| Compound | Space group | System | Theory | Remark | Result |
|---|---|---|---|---|---|
| free-standing wurtzite (P6_3mc) ZnO(11-20) slab with 10 cation layers | - | with 2 adsorbed H2O per face in a 29 Å² surface unit cell | r2SCAN+rVV10 | not checked against measurements; sensitive to the arrangement of H | ⟨M–O⟩ bond length of 3-coordinated O at the higher-vacuum-level termination 1.93 angstrom; average partial charge (Bader) of O with cation coordination number 3 at the higher-vacuum-level termination -1.27 e; avg. bond length of OH bound to 1 cation (higher-E_vac face) 1.95 angstrom; mean net charge per OH from Bader analysis (bound to 1 cation, higher-vacuum-level face) -0.67 e; mean bond distance of OH bridging 3 cations on the side with the higher vacuum level 2.04 angstrom; avg. Bader charge of 3-fold cation-coordinated OH on the slab face with higher E_vac -0.66 e |
| H-covered Si(001)-2×1 | - | reaction Si2H6(g) + H* → SiH3* + SiH4(g) (exchange with a surface group; the molecule's Si atom gives one of its own H atoms to the leaving group, and takes the surface's) at a surface Si atom, 2.36 nm² cell | transition-state theory on rev-vdW-DF2//r2SCAN+rVV10 | not checked against measurements | decadic logarithm of the rate per available site in 1/s, from the gas phase over the barrier, at 1 Torr and 400 °C -8.6; decadic logarithm of the rate per available site in 1/s, from the gas phase over the barrier, at 1 Torr and 600 °C -6.0; decadic logarithm of the rate per available site in 1/s, from the gas phase over the barrier, at 1 Torr and 800 °C -4.3; decadic logarithm of the rate per available site in 1/s, from the gas phase over the barrier, at 1 Torr and 1000 °C -3.2; base-10 logarithm of the rate constant (s⁻¹) at 400 °C, with the adsorbed state as the initial state -0.3; base-10 logarithm of the rate constant (s⁻¹) at 600 °C, with the adsorbed state as the initial state 2.7 |
| unsaturated bond on a Ga atom bonded to three N atoms, close to the interface of SiO2 on the polar faces of Al0.25Ga0.75N | - | depth 0.6 Å in Al0.25Ga0.75N from interface 1 between metal-polar (0001) Al0.25Ga0.75N and SiO2 | hybrid DFT (HSE06) | one site in one model; one charge is only metastable; this method failed its lab check on Si and SiC; includes rebonding | vertical charge transition level above the Al0.25Ga0.75N VBM (charge -1 → 0) 2.52 eV; structural relaxation energy after vertical charging, q = -1 to q = 0 1.22 eV; mass-weighted distortion ΔQ (0/-1) 7.8 amu^½ Å |
| gas-phase dissociative ionization e⁻ + Mo(NtBu)Br → MoBr + NtBu⁺ (rearranged) + 2 e⁻ | - | - | r2SCAN-D4//ωB97X-D3(BJ) | not checked against measurements | thermochemical threshold at 0 K 10.42 eV |
| surface reaction CHCCCHCHC_ads → CHCHCCCH_ads + C_ads at the Ni/Si-terminated (111) surface of NiSi | - | - | harmonic transition-state theory on RPBE//rev-vdW-DF2 | the surface itself rearranges | log₁₀(k_−1/s⁻¹), reverse step, per site with θ = 1 for each reacting adsorbate, T = 300 °C 1.6 |
| the reaction Mo(CH2CHCHCH2)* → Mo(CH2CHCHCH)* + H* on Mo(110) | - | - | rev-vdW-DF2 | - | d(C–H) at the transition state for the bond being cleaved 1.66 angstrom; imaginary frequency of the transition state (magnitude, rigid slab) 887 cm^-1; net atomic Bader charges summed over the adsorbate in the transition state -1.21 e; ΔZPE‡ (forward) -0.12 eV |
| bare bixbyite Y2O3(111) surface | - | top Y atom (originally bonded to 5 O) carrying 3 Cl and 1 NH3 (the surface has 3 H on its O atoms), surface unit cell of 1.94 nm² | r2SCAN+rVV10 | a state may be metastable | Bader net atomic charge (NAC) of Y 2.17 e; total Bader charge of the ligands -2.38 e; outward atomic displacement of Y 0.84 angstrom; bond length from the Y atom to its nearest bonded surface atom 2.06 angstrom; residual coordination number of the Y atom to the surface 3 |
| gaseous Ru(CO)2(NH3) | - | name: amminedicarbonylruthenium | ωB97M-V//ωB97X-D3(BJ) | - | weight of Ru-centered 4d orbitals in the relaxed anion's excess-electron orbital 28 %; weight of C-centered 2p orbitals in the relaxed anion's excess-electron orbital 18 %; weight of Ru-centered 5s orbitals in the relaxed anion's excess-electron orbital 14 %; weight of C-centered 2s orbitals in the relaxed anion's excess-electron orbital 11 %; weight of O-centered 2p orbitals in the relaxed anion's excess-electron orbital 6 %; fraction of the excess-electron orbital not spanned by the occupied free-atom shells at the anion equilibrium geometry 23 % |
| elementary step HCO* → CH* + O* on CoSi(100) (Co/Si termination, Si precoverage 13.7 nm⁻²) | - | 1.17 nm² surface supercell | optB88-vdW//rev-vdW-DF2 | the same calculation in rev-vdW-DF2 missed its lab check on clean surfaces' barriers; the barrier may be far too high, as the path may not begin at the reactant's lowest pose | ETS − E(separately adsorbed products) 2.47 eV |
| aqueous oxidation of the Si-Si bond of Si(BH3⁻)(SiH3)(OH)-SiH3 (a cluster model of silicon with boron) by H2O2 | - | one-step oxidation, [etchant] = 1 M, 3 extra explicit H2O | ωB97M-V/SMD//B3LYP-D4 | this method missed its lab check | G(reactant complex) − G(separated reactants) at 25 °C 16.6 kJ mol⁻¹; Gibbs energy of the transition state relative to the separated reactants (2 Si-O bonds form, Si-Si breaks, O-O breaks and 5 H transfers, 25 °C) 129.9 kJ/mol; Gibbs free energy of the product complex relative to the separated reactants at 25 °C -507.9 kJ mol⁻¹ |
| zinc-blende CdS | F-43m | Ge on Cd's site | DD-RSH-CAM | - | shortest Ge–S bond length, q = +2 2.26 angstrom; Ge displacement from the ideal lattice site, charge state +2 0.01 angstrom |
| P-4m2 Si3Ge doped with 1.5×10²¹ cm⁻³ Ga (4.17% of the Si sites) | - | ordered alloy, periodic array of neutral dopants, site beside 2 Si and 2 Ge, at the undoped r2SCAN lattice, site symmetry mm2, no spin-orbit coupling | HSE06 on r2SCAN geometries | not checked against measurements; another form is close in energy, and other methods may prefer it | VBM shift upon doping, with host-core alignment 0.210 eV; unfolded spectral weight of the valence band maximum 94 %; Ga contribution to the valence band maximum 6.6 %; conduction-band shift ΔEc relative to the undoped crystal, aligned at the host cores 0.089 eV; spectral weight retained by the conduction band edge 99 %; Ga character at the bottom of the conduction band 2.7 % |
| ZnInGaO4 (IGZO) | R3m, no. 160 | substitutional W on the Ga site, ordered structure, charge state +3, phonon-carrier scattering neglected, defect concentration 1×10²⁰ cm⁻³, directionally averaged | PBEsol (partly with r2SCAN force constants) + T-matrix and Boltzmann transport | the same calculation in r2SCAN missed its lab check on dopants that give free carriers; the real, disordered material conducts heat much less well | κ_lat at 300 K with the defects modeled as pure mass disorder 20.2 W m⁻¹ K⁻¹ |
| WOF3* → WF3* + O* on the Si-terminated tetragonal WSi2(112) surface | - | - | rev-vdW-DF2 | this method missed its lab check; a much lower path may exist | forward activation barrier from the adsorbed reactant 1.41 eV |
| TiN (titanium mononitride) | Fm-3m, no. 225 | pure shear stress on the (001) plane in the [100] direction | DFT (r2SCAN) | - | Ti-N bond length (most elongated bond of this type) under a shear strain of 0% 2.116 angstrom; Ti-N bond length (most elongated bond of this type) under a shear strain of 1.4% 2.116 angstrom; Ti-N bond length (most elongated bond of this type) under a shear strain of 3.5% 2.118 angstrom; Ti-N bond length (most elongated bond of this type) under a shear strain of 7% 2.124 angstrom; Ti-N bond length (most elongated bond of this type) under a shear strain of 10.5% 2.134 angstrom; Ti-N bond length (most elongated bond of this type) under a shear strain of 14% 2.151 angstrom |
| substitutional N on the O site in amorphous In-Ga-O (In:Ga = 1:2) | - | O site, d(Ga–O) = 1.88, 1.91, 1.95 Å in the defect-free cell | DFT (r2SCAN) | a learned potential made the glass; not checked against measurements, and a related check on crystals missed; the RPA puts such levels lower in energy; one site in one model | (+/−) level's depth below the conduction band minimum 0.90 eV |